DFT (r2SCAN) run on Ba3Sb2O7 (I4/mmm) finished: plasma frequency ωp = 2.94 eV, RMS Fermi velocity = 6.13 ×10⁵ m/s, product of resistivity and mean free path = 37.6 ×10⁻¹⁶ Ω m², min. plasma freq. = 0.14 eV, largest principal plasma frequency = 3.60 eV, figure of merit ρλ along the optimal transport axis = 25.1 ×10⁻¹⁶ Ω m²
DFT (r2SCAN) run on W2TiSi6 (C222) finished: plasma frequency ωp = 2.49 eV, RMS Fermi velocity = 3.10 ×10⁵ m/s, product of resistivity and mean free path = 29.3 ×10⁻¹⁶ Ω m², min. plasma freq. = 2.00 eV, largest principal plasma frequency = 3.06 eV, figure of merit ρλ along the optimal transport axis = 24.2 ×10⁻¹⁶ Ω m²
DFT (r2SCAN) run on AlWV4 (Cmmm) finished: plasma frequency ωp = 2.51 eV, RMS Fermi velocity = 1.91 ×10⁵ m/s, product of resistivity and mean free path = 16.6 ×10⁻¹⁶ Ω m², min. plasma freq. = 2.22 eV, largest principal plasma frequency = 2.97 eV, figure of merit ρλ along the optimal transport axis = 13.2 ×10⁻¹⁶ Ω m²
DFT (r2SCAN) run on Ti5HfC6 (C2/m) finished: plasma frequency ωp = 3.67 eV, RMS Fermi velocity = 6.57 ×10⁵ m/s, product of resistivity and mean free path = 25.1 ×10⁻¹⁶ Ω m², min. plasma freq. = 3.62 eV, largest principal plasma frequency = 3.75 eV, figure of merit ρλ along the optimal transport axis = 24.1 ×10⁻¹⁶ Ω m²
DFT (r2SCAN) run on Sn2Hf6B (P-62m) finished: plasma frequency ωp = 3.15 eV, RMS Fermi velocity = 4.26 ×10⁵ m/s, product of resistivity and mean free path = 21.3 ×10⁻¹⁶ Ω m², min. plasma freq. = 2.00 eV, largest principal plasma frequency = 4.67 eV, figure of merit ρλ along the optimal transport axis = 9.86 ×10⁻¹⁶ Ω m²
DFT (r2SCAN) run on GaCo8Fe4Si3 (R-3m) finished: plasma frequency ωp = 5.66 eV, RMS Fermi velocity = 9.48 ×10⁵ m/s, product of resistivity and mean free path = 14.8 ×10⁻¹⁶ Ω m², min. plasma freq. = 5.16 eV, largest principal plasma frequency = 5.90 eV, figure of merit ρλ along the optimal transport axis = 13.4 ×10⁻¹⁶ Ω m²
DFT (r2SCAN) run on Fe6YSi6 (P6/mmm) finished: plasma frequency ωp = 2.10 eV, RMS Fermi velocity = 2.55 ×10⁵ m/s, product of resistivity and mean free path = 30.3 ×10⁻¹⁶ Ω m², min. plasma freq. = 1.68 eV, largest principal plasma frequency = 2.28 eV, figure of merit ρλ along the optimal transport axis = 26.9 ×10⁻¹⁶ Ω m²
DFT (r2SCAN) run on Ti2NbIr (Ama2) finished: plasma frequency ωp = 3.03 eV, RMS Fermi velocity = 2.73 ×10⁵ m/s, product of resistivity and mean free path = 16.1 ×10⁻¹⁶ Ω m², min. plasma freq. = 2.97 eV, largest principal plasma frequency = 3.06 eV, figure of merit ρλ along the optimal transport axis = 16.0 ×10⁻¹⁶ Ω m²
DFT (r2SCAN) run on AuYCa2 (P4mm) finished: plasma frequency ωp = 3.25 eV, RMS Fermi velocity = 4.42 ×10⁵ m/s, product of resistivity and mean free path = 22.7 ×10⁻¹⁶ Ω m², min. plasma freq. = 3.02 eV, largest principal plasma frequency = 3.66 eV, figure of merit ρλ along the optimal transport axis = 18.2 ×10⁻¹⁶ Ω m²
DFT (r2SCAN) run on In3Zr4Hf2C3 (C2/c) finished: plasma frequency ωp = 3.72 eV, RMS Fermi velocity = 6.20 ×10⁵ m/s, product of resistivity and mean free path = 22.9 ×10⁻¹⁶ Ω m², min. plasma freq. = 1.76 eV, largest principal plasma frequency = 4.38 eV, figure of merit ρλ along the optimal transport axis = 16.9 ×10⁻¹⁶ Ω m²
DFT (r2SCAN) run on ZnCa2Ge3 (P63/mmc) finished: plasma frequency ωp = 1.47 eV, RMS Fermi velocity = 4.04 ×10⁵ m/s, product of resistivity and mean free path = 99.2 ×10⁻¹⁶ Ω m², min. plasma freq. = 1.07 eV, largest principal plasma frequency = 1.63 eV, figure of merit ρλ along the optimal transport axis = 81.6 ×10⁻¹⁶ Ω m²
DFT (r2SCAN) run on Ti6NiPt5 (C2/m) finished: plasma frequency ωp = 4.43 eV, RMS Fermi velocity = 4.20 ×10⁵ m/s, product of resistivity and mean free path = 11.3 ×10⁻¹⁶ Ω m², min. plasma freq. = 3.88 eV, largest principal plasma frequency = 4.99 eV, figure of merit ρλ along the optimal transport axis = 9.42 ×10⁻¹⁶ Ω m²
DFT (r2SCAN) run on ZrTi2NiPd3As4 (Pm) finished: plasma frequency ωp = 1.12 eV, RMS Fermi velocity = 2.30 ×10⁵ m/s, product of resistivity and mean free path = 96.3 ×10⁻¹⁶ Ω m², min. plasma freq. = 0.89 eV, largest principal plasma frequency = 1.36 eV, figure of merit ρλ along the optimal transport axis = 69.7 ×10⁻¹⁶ Ω m²
DFT (r2SCAN) run on IrZr (Cmcm) finished: plasma frequency ωp = 4.60 eV, RMS Fermi velocity = 4.76 ×10⁵ m/s, product of resistivity and mean free path = 11.7 ×10⁻¹⁶ Ω m², min. plasma freq. = 3.36 eV, largest principal plasma frequency = 5.61 eV, figure of merit ρλ along the optimal transport axis = 8.34 ×10⁻¹⁶ Ω m²
r²SCAN+rVV10 run on Ti3P2S8 (P-3m1) finished: plasma frequency ωp = 1.10 eV, RMS Fermi velocity = 2.02 ×10⁵ m/s, product of resistivity and mean free path = 91.0 ×10⁻¹⁶ Ω m², min. plasma freq. = 1.08 eV, largest principal plasma frequency = 1.12 eV, figure of merit ρλ along the optimal transport axis = 83.0 ×10⁻¹⁶ Ω m²
DFT (r2SCAN) run on Ga8Zn2Ag (C2/m) finished: plasma frequency ωp = 5.94 eV, RMS Fermi velocity = 9.44 ×10⁵ m/s, product of resistivity and mean free path = 14.1 ×10⁻¹⁶ Ω m², min. plasma freq. = 4.92 eV, largest principal plasma frequency = 7.18 eV, figure of merit ρλ along the optimal transport axis = 9.89 ×10⁻¹⁶ Ω m²
DFT (r2SCAN) run on AuAgScCa (P4mm) finished: plasma frequency ωp = 4.86 eV, RMS Fermi velocity = 5.26 ×10⁵ m/s, product of resistivity and mean free path = 11.8 ×10⁻¹⁶ Ω m², min. plasma freq. = 4.25 eV, largest principal plasma frequency = 5.14 eV, figure of merit ρλ along the optimal transport axis = 11.1 ×10⁻¹⁶ Ω m²
DFT (r2SCAN) run on Al2Zn3Sr (P6/mmm) finished: plasma frequency ωp = 5.30 eV, RMS Fermi velocity = 8.52 ×10⁵ m/s, product of resistivity and mean free path = 15.7 ×10⁻¹⁶ Ω m², min. plasma freq. = 5.20 eV, largest principal plasma frequency = 5.48 eV, figure of merit ρλ along the optimal transport axis = 15.4 ×10⁻¹⁶ Ω m²
DFT (r2SCAN) run on Zn3Mn2Cr4C3 (C2/c) finished: plasma frequency ωp = 1.86 eV, RMS Fermi velocity = 1.86 ×10⁵ m/s, product of resistivity and mean free path = 31.7 ×10⁻¹⁶ Ω m², min. plasma freq. = 0.92 eV, largest principal plasma frequency = 2.21 eV, figure of merit ρλ along the optimal transport axis = 23.5 ×10⁻¹⁶ Ω m²
DFT (r2SCAN) run on SnInMg14 (P4/mmm) finished: plasma frequency ωp = 6.65 eV, RMS Fermi velocity = 10.0 ×10⁵ m/s, product of resistivity and mean free path = 11.6 ×10⁻¹⁶ Ω m², min. plasma freq. = 6.61 eV, largest principal plasma frequency = 6.71 eV, figure of merit ρλ along the optimal transport axis = 11.5 ×10⁻¹⁶ Ω m²
DFT (r2SCAN) run on Hf2Co2Ir2ZnAl (P-4m2) finished: plasma frequency ωp = 3.85 eV, RMS Fermi velocity = 5.91 ×10⁵ m/s, product of resistivity and mean free path = 20.4 ×10⁻¹⁶ Ω m², min. plasma freq. = 3.82 eV, largest principal plasma frequency = 3.91 eV, figure of merit ρλ along the optimal transport axis = 20.4 ×10⁻¹⁶ Ω m²
DFT (r2SCAN) run on Ni8FeB2 (C2/m) finished: plasma frequency ωp = 2.41 eV, RMS Fermi velocity = 1.75 ×10⁵ m/s, product of resistivity and mean free path = 17.1 ×10⁻¹⁶ Ω m², min. plasma freq. = 2.28 eV, largest principal plasma frequency = 2.62 eV, figure of merit ρλ along the optimal transport axis = 14.8 ×10⁻¹⁶ Ω m²
DFT (r2SCAN) run on Co5Zr4Y (P4/mmm) finished: plasma frequency ωp = 3.83 eV, RMS Fermi velocity = 4.65 ×10⁵ m/s, product of resistivity and mean free path = 16.7 ×10⁻¹⁶ Ω m², min. plasma freq. = 3.25 eV, largest principal plasma frequency = 4.09 eV, figure of merit ρλ along the optimal transport axis = 14.7 ×10⁻¹⁶ Ω m²
DFT (r2SCAN) run on TiPt2Ga2 (Pmmn) finished: plasma frequency ωp = 3.65 eV, RMS Fermi velocity = 4.17 ×10⁵ m/s, product of resistivity and mean free path = 16.8 ×10⁻¹⁶ Ω m², min. plasma freq. = 1.72 eV, largest principal plasma frequency = 4.49 eV, figure of merit ρλ along the optimal transport axis = 11.3 ×10⁻¹⁶ Ω m²
DFT (r2SCAN) run on Pt3ZnAl2 (P4/mmm) finished: plasma frequency ωp = 6.86 eV, RMS Fermi velocity = 8.35 ×10⁵ m/s, product of resistivity and mean free path = 10.8 ×10⁻¹⁶ Ω m², min. plasma freq. = 5.54 eV, largest principal plasma frequency = 8.93 eV, figure of merit ρλ along the optimal transport axis = 7.64 ×10⁻¹⁶ Ω m²
DFT (r2SCAN) run on Rh5Hf2P (Pbam) finished: plasma frequency ωp = 0.77 eV, RMS Fermi velocity = 2.49 ×10⁵ m/s, product of resistivity and mean free path = 250 ×10⁻¹⁶ Ω m², min. plasma freq. = 0.61 eV, largest principal plasma frequency = 0.90 eV, figure of merit ρλ along the optimal transport axis = 194 ×10⁻¹⁶ Ω m²
DFT (r2SCAN) run on MoW14Ta (Cmmm) finished: plasma frequency ωp = 6.75 eV, RMS Fermi velocity = 8.94 ×10⁵ m/s, product of resistivity and mean free path = 10.3 ×10⁻¹⁶ Ω m², min. plasma freq. = 6.70 eV, largest principal plasma frequency = 6.81 eV, figure of merit ρλ along the optimal transport axis = 10.1 ×10⁻¹⁶ Ω m²
DFT (r2SCAN) run on ZnMg2Ca (P4/nmm) finished: plasma frequency ωp = 5.20 eV, RMS Fermi velocity = 7.15 ×10⁵ m/s, product of resistivity and mean free path = 14.1 ×10⁻¹⁶ Ω m², min. plasma freq. = 4.02 eV, largest principal plasma frequency = 5.69 eV, figure of merit ρλ along the optimal transport axis = 12.6 ×10⁻¹⁶ Ω m²
DFT (r2SCAN) run on shandite-type Pb2Rh3Se2 finished: plasma frequency ωp = 2.59 eV, RMS Fermi velocity = 3.54 ×10⁵ m/s, product of resistivity and mean free path = 26.9 ×10⁻¹⁶ Ω m², min. plasma freq. = 2.36 eV, largest principal plasma frequency = 2.69 eV, figure of merit ρλ along the optimal transport axis = 24.6 ×10⁻¹⁶ Ω m²
DFT (r2SCAN) run on MgNb2Co2 (P4/mbm) finished: plasma frequency ωp = 2.18 eV, RMS Fermi velocity = 2.58 ×10⁵ m/s, product of resistivity and mean free path = 28.8 ×10⁻¹⁶ Ω m², min. plasma freq. = 2.05 eV, largest principal plasma frequency = 2.42 eV, figure of merit ρλ along the optimal transport axis = 24.7 ×10⁻¹⁶ Ω m²
DFT (r2SCAN) run on Zn2Pt3 (P4/mmm) finished: plasma frequency ωp = 6.53 eV, RMS Fermi velocity = 7.89 ×10⁵ m/s, product of resistivity and mean free path = 9.69 ×10⁻¹⁶ Ω m², min. plasma freq. = 5.63 eV, largest principal plasma frequency = 6.93 eV, figure of merit ρλ along the optimal transport axis = 8.36 ×10⁻¹⁶ Ω m²
DFT (r2SCAN) run on NiPSe (P21/c) finished: plasma frequency ωp = 2.53 eV, RMS Fermi velocity = 2.73 ×10⁵ m/s, product of resistivity and mean free path = 22.9 ×10⁻¹⁶ Ω m², min. plasma freq. = 2.18 eV, largest principal plasma frequency = 2.90 eV, figure of merit ρλ along the optimal transport axis = 18.5 ×10⁻¹⁶ Ω m²